In₂GaTeSe₂ (space group No. 8)
functional: PET-OMat-S+D3(BJ) (machine-learned potential)
min. optical phonon freq. at Γ (imag. as negative): 36.16 cm^-1